DFT results

rev-vdW-DF2//r2SCAN+rVV10 run on Si0.5Ge0.5(100)-(2×1), with one Cl on each dimer atom, etch step (*Ge)(*Si)(*SiCl)GeCl + HCl(g) → (*Ge)(*Si)GeCl2 + *SiHCl (HCl breaking the Ge-Si dimer bond), at the Ge that starts bonded to Cl at 2.16, Si at 2.41, Si at 2.47 and Ge at 2.44 Å, whose 2.47 Å bond breaks, 1.22 nm² cell (remark: not checked against measurements; one random arrangement of the alloy) finished: adsorption energy before reaction (negative if bound) = -0.16 eV, reaction energy (from the separated reactants to the product) = 0.12 eV
DFT-r2SCAN run on Ni2Al3 (P-3m1), Ti on Al's site, the 2d Al site (remark: not checked against measurements) finished: formation energy relative to that of Ti's most stable site (extreme Ni-rich limit, where a native defect costs no energy) = 0.25 eV, formation energy relative to that of Ti's most stable site (extreme Al-rich limit, where a native defect costs no energy) = 0.91 eV, formation energy relative to that of Ti's most stable site (chemical potentials midway between their two extremes) = 0.58 eV
DFT-PBEsol run on Mo (Im-3m), Mg on Mo's site at the ⟨100⟩ edge dislocation, Burgers vector ⟨100⟩, line along ⟨011⟩, glide plane (011), one defect per 8.9 Å of line finished: distance from Mg to its nearest atom (in the bulk) = 2.76 Å, Löwdin charge of Mg (in the bulk) = 1.17 e
RPBE run on pseudomorphic palladium on tantalum (110) (remark: the same calculation in r2SCAN+rVV10 missed its lab check on wetting; this method wrongly makes the bulk metal magnetic) finished: energy per atom to add monolayer 1 from the unstrained bulk metal (negative if it wets) = -1.20 eV, energy per atom to add monolayer 2 from the unstrained bulk metal = 0.26 eV, energy per atom to add monolayer 3 from the unstrained bulk metal = 0.13 eV, change in surface energy from the first monolayer, against the bulk metal = -2.43 J/m²
r2SCAN + Boltzmann transport with a constant mean free path run on Ti6O (P-31m, no. 162), r2SCAN-relaxed structure (remark: this method missed its lab check; the mean Hall coefficient's sign depends on the scattering that is assumed; the bands' parts of the mean Hall coefficient nearly cancel, so unequal scattering could change even its sign; so anisotropic that a polycrystal's value can lie far from the mean) finished: ordinary weak-field Hall coefficient at 295 K (negative if electron-like) (field along a) = -1.02 ×10⁻¹⁰ m³/C, ordinary weak-field Hall coefficient at 295 K (negative if electron-like) (field along c) = 3.32 ×10⁻¹⁰ m³/C, ordinary weak-field Hall coefficient at 295 K (negative if electron-like) (averaged over directions) = 0.423 ×10⁻¹⁰ m³/C
HSE06-D3(BJ)//r2SCAN+rVV10 run on fluorinated rutile SnO2(110), with 9.3 F per nm², reaction Sn* + 4 F* + 4 SiCl4(g) → Sn vacancy + SnCl4(g) + 4 SiFCl3(g) at a top Sn atom (originally bonded to 5 O and 1 F), 1.29 nm² cell (remark: r2SCAN+rVV10 missed its lab check on which materials etch; sensitive to the slab's thickness; the last uptake includes an O atom's return to its site) finished: overall reaction energy per atom removed = 2.16 eV
rev-vdW-DF2 run on fluorinated rutile TiO2(110), with 5.2 terminal F and 5.2 bridging F per nm², band of the Ti-F stretch of F bonded to Ti (mixed with the motion of the slab's own bonds; one mode per cell), 1.1 nm² surface cell (remark: one of several forms of this termination) finished: mean length of the stretching bonds = 1.765 Å
LAK + Boltzmann transport with a constant mean free path run on LiCa2Si3 (Pnnm), r2SCAN structure, axes c < a < b (remark: not checked against measurements) finished: transverse orbital magnetoresistance Δρ/ρ (averaged over three axes, with field times mean free path at 100 T nm) = 1.3 %, transverse orbital magnetoresistance Δρ/ρ (averaged over three axes, with field times mean free path at 1000 T nm) = 69 %, longitudinal orbital magnetoresistance Δρ/ρ (averaged over three axes, with field times mean free path at 100 T nm) = 0.65 %, longitudinal orbital magnetoresistance Δρ/ρ (averaged over three axes, with field times mean free path at 1000 T nm) = 17 %
r2SCAN + Landauer transport run on Σ3 (55-1)/(117)[1-10] asymmetric tilt grain boundary in rock-salt ZrN (remark: this method missed its lab check on pure metals' clean boundaries; may include another fault beside the boundary; a lower structure may exist; may not be converged) finished: specific resistance = 2.02 fΩ m², mean electron reflection probability (incident from the (55-1) grain) = 70.0 %, mean electron reflection probability (incident from the (117) grain) = 68.1 %, Landauer conductance per area = 0.3418 ×10¹⁵ S/m²
DFT-r2SCAN run on iridium monosilicide (IrSi) (Pnma, no. 62), free-standing [010] nanowire (d = 0.47 nm), modeled as a periodic Ir2Si2 cell of 4 atoms (remark: this method missed its lab check on elements' work functions; may not be converged in k-points) finished: work function = 4.06 eV
RPBE run on silicon carbide (SiC) (P63mc, no. 186), 4H, biaxial tension, εxx = εyy, σzz = 0, z ⊥ (11-20) finished: mean in-plane true stress (at 12% biaxial strain) = 38.6 GPa, mean in-plane true stress (at 14% biaxial strain) = 40.4 GPa, mean in-plane true stress (at 16% biaxial strain) = 41.0 GPa, mean in-plane true stress (at 18% biaxial strain) = 40.6 GPa, mean in-plane true stress (at 20% biaxial strain) = 39.0 GPa
RPBE//r2SCAN+rVV10 run on F-containing a-HfO2 with 1.7 HF/nm² adsorbed (rearranged structure), 1.20 nm² supercell (remark: a rebuilt layer, which a real surface needn't reach; one patch of a glass that a learned potential made) finished: shift of the vacuum level from the unmodified surface (against the potential deep in the slab) = -0.71 eV
optB88-vdW//rev-vdW-DF2 run on SiIN(C(CH3)(NCH3))(CH3) adsorbed on a nickel/silicon-terminated NiSi(111) slab (remark: the same calculation in rev-vdW-DF2 missed its lab check) finished: formation energy (against CH4(g), NH3(g), SiH4(g), HI(g) and H2(g)) = 1.19 eV
ωB97M-V//r2SCAN+rVV10 run on amorphous Si3N4 with 4.3 NH2 and 4.3 NH per nm², reaction N-H* + HfCl4 → N-HfCl3* + HCl (first ligand exchange), 1.16 nm² supercell (remark: r2SCAN+rVV10 missed its lab check on barriers; a lower path may exist; its edge-sharing tetrahedra may be unusually reactive; one patch of a glass that a learned potential made) finished: activation barrier (from the adsorbed state) = 1.26 eV, transition-state energy (relative to the separated reactants) = -1.04 eV, reverse barrier (from an intermediate) = 0.34 eV, overall barrier (largest rise from any state to a later one, desorption included) = 1.52 eV
DFT-PBEsol run on NbSi2 (P6222), Ge on Si's site (remark: not checked against measurements) finished: formation energy relative to that of Ge's most stable site (extreme Nb-rich limit, where a native defect costs no energy) = 0.00 eV, formation energy relative to that of Ge's most stable site (extreme Si-rich limit, where a native defect costs no energy) = 0.01 eV, formation energy relative to that of Ge's most stable site (chemical potentials midway between their two extremes) = 0.00 eV
PBEsol + Boltzmann transport with a constant mean free path run on KCu4As2 (R-3m), r2SCAN structure (remark: the same calculation in r2SCAN missed its lab check; the mean Hall coefficient's sign depends on the scattering that is assumed; so anisotropic that a polycrystal's value can lie far from the mean; numerically unsure, as it hardly conducts in one direction) finished: apparent carrier density from the size of the mean Hall coefficient at 295 K = 0.499 ×10²² cm⁻³
r2SCAN+rVV10 run on a free-standing (110) film of 6 cation layers cut from tetragonal (P42/nmc) Hf0.5Zr0.5O2, indexed on a 3.6 × 3.6 × 5.2 Å cell, Hf and Zr in alternate planes, at -1.5% biaxial strain, bare (remark: this method missed its lab check; it may have no barrier to the lower form; only metastable) finished: change from the bulk in the spacing between cation layers 1 and 2 (counted from the surface, mean of both faces) = 2.7 %, change from the bulk in the spacing between cation layers 2 and 3 (counted from the surface, mean of both faces) = 1.0 %, change from the bulk in the spacing between cation layers 3 and 4 (counted from the surface, mean of both faces) = 0.6 %
r2SCAN + SOC run on LiPd2Sn (Fm-3m, no. 225) (remark: not checked against measurements; the phonons aren't converged; the lattice has imaginary phonons at 295 K in one or more functionals) finished: product ρλ of resistivity and mean free path (constant mean free path) = 8.30 ×10⁻¹⁶ Ω m²
DFT-r2SCAN run on tantalum on the Sc sublattice at the Σ5 (210)[001] symmetric tilt grain boundary in L1₂-ordered Al3Sc, solute concentration per unit boundary area: 0.89 nm⁻² (remark: not checked against measurements) finished: segregation energy from the same sort of site in bulk Al3Sc (negative if bound) (most stable site) = -0.14 eV
r2SCAN+rVV10 run on isolated slab with 5 metal-atom layers built from bulk non-polar Pbcn ZrO2 in the (101) orientation, indexed with a = 5.0 Å, b = 5.6 Å, c = 5.2 Å, no adsorbates (remark: not checked against measurements; the Pbcn crystal isn't quite a minimum; the film left that phase as it relaxed, and what it became depends on the search) finished: mean cation Bader charge in cation layer 1 (counted from the face with the higher vacuum level) = 2.63 e, mean cation Bader charge in cation layer 2 (counted from the face with the higher vacuum level) = 2.64 e, mean cation Bader charge in cation layer 3 (counted from the face with the higher vacuum level) = 2.65 e, mean cation Bader charge in cation layer 4 (counted from the face with the higher vacuum level) = 2.65 e, mean cation Bader charge in cation layer 5 (counted from the face with the higher vacuum level) = 2.58 e
HSE06-D3(BJ)//r2SCAN+rVV10 run on amorphous MoO3 with 4.1 OH/nm² (model of the native oxide on Mo), reaction Ru(C6H6)(chd) → C12H13Ru* + H* (by C-H scission; Ru(C6H6)(chd) = (benzene)(1,3-cyclohexadiene)ruthenium), surface cell area 1.46 nm² (remark: not checked against measurements; one patch of a glass that a learned potential made) finished: reaction energy (from the separated reactants to the adsorbed products) = -1.30 eV
r2SCAN+rVV10 run on Pt (111), bare, inhibitor layer of acetylacetone (enol) (bound by Hacac → C5H7O2* + ½ H2), surface cell area 1.67 nm² (remark: this method missed its lab check on layers' densities and losses; the first product reacted further) finished: reaction energy per added molecule (from 0 to 0.6 per nm²) = -1.41 eV, reaction energy per added molecule (from 0.6 to 1.2 per nm²) = -1.38 eV, reaction energy per added molecule (from 1.2 to 1.8 per nm²) = -1.25 eV, reaction energy per added molecule (from 1.8 to 2.4 per nm²) = -1.01 eV, reaction energy per added molecule (from 2.4 to 3 per nm²) = -0.30 eV
PBEsol ΔSCF on r2SCAN+rVV10 geometries run on chlorine-passivated Si(100)-2×1 surface with a single Cl on every dimer atom, surface Si atom (bonded to 2 Si, and to 2 O of the adsorbate; 1.1 Å below the adsorbate-free surface's top heavy atom) beside intact adsorbed RuO4, surface coverage 0.85 nm⁻² (remark: its lab check passed, but had no case like this; at best metastable, as a reacted form is lower; a bond of the surface opens) finished: core-level Si 2p3/2 binding energy (from the vacuum level of the adsorbate-free surface, calibrated to one measured line) = 106.22 eV, core-level Si 2p3/2 binding-energy shift (relative to the substrate's own line) = 1.22 eV
scalar-relativistic CCSD(T) run on two-atom system of uncharged C and Ag in free space, energies in the center-of-mass system, collision at zero impact parameter, lowest state found (remark: not checked against measurements) finished: distance of closest approach (at 1 eV) = 1.531 Å, distance of closest approach (at 3 eV) = 1.432 Å, distance of closest approach (at 10 eV) = 1.253 Å, distance of closest approach (at 30 eV) = 1.044 Å, distance of closest approach (at 100 eV) = 0.812 Å, distance of closest approach (at 300 eV) = 0.620 Å